Crystal & Symmetry & Case & Method & Remark & Result \\
\hline
Hf$_{3}$Zn$_{2}$In & P4/mmm, no. 123 & - & DFT-PBEsol & - & bulk modulus 115 GPa \\
Mo$_{2}$SeTe$_{3}$ & P2/m, no. 10 & - & rVV10 & - & softest optical mode frequency at q = 0 (negative if unstable) 21.21 cm^-1 \\
(110)-oriented TiRh$_{2}$Al$_{3}$ surface & P4/mmm, no. 123 & 6.2-Å-thick slab & DFT-PBEsol & - & work function Φ 4.54 eV \\
KAlSeS & C2, no. 5 & - & PBEsol+D3(BJ) & - & E$_{f}$ -1.29 eV atom⁻¹ \\
(100)-oriented TiPt$_{3}$ surface & I4/mmm, no. 139 & 5.8-Å-thick slab & HISS & - & theoretical VBM–CBM gap 0.00 eV \\
Ga$_{7}$P$_{2}$AsSb$_{4}$ & R3m, no. 160 & neutral P vacancy ($\mathrm{V_{P}}$) (site 2 of 2), pure-element reservoirs, 42-atom supercell & PET-MAD-S 1.6 (machine-learned potential) & - & formation enthalpy 2.59 eV \\
CsLiMnTe2 & I-4m2 & Ga substituting for Mn, 1 in 5 & PET-OMat-S (machine-learned potential) & not the ground state & substitutional energy 0.08 eV \\
CoPd$_{3}$Ni$_{4}$ & C2/m, no. 12 & Zn atom occupying a Co lattice site ($\mathrm{Zn_{Co}}$), substituted fraction x = 1/4 & MACE-MPA-0 (machine-learned potential) & - & substitutional energy -0.85 eV \\
Na3HgF6 & R3 & - & DFT-r2SCAN & - & lattice parameter a 5.732 Å; lattice parameter c 15.04 Å \\
Ag$_{2}$BiAlS$_{4}$ & Pmn2$_{1}$, no. 31 & P atom occupying a S lattice site ($\mathrm{P_{S}}$) (site 1 of 3), x_P = 6.25% & vdW-DF2 & - & total magnetization of the cell 0.997 μB; maximum atom-resolved spin moment 0.194 μB \\
IrRh$_{4}$ & I4/m, no. 87 & - & DFT-PBEsol & - & E$_{f}$ -0.01 eV atom⁻¹ \\
Co$_{7}$Ge & Pmm2, no. 25 & neutral Co-on-Ge antisite defect ($\mathrm{Co_{Ge}}$), 32-atom simulation cell, Ge-rich chemical potentials & PET-OMat-S (machine-learned potential) & - & formation enthalpy 0.29 eV \\